A neutral vacancy on the Sn sublattice in In₃Sn in P4/mmm (In-rich limit, 32-atom supercell) was studied in r²SCAN (remark: doubtful), where its formation energy E_f equals 0.22 eV.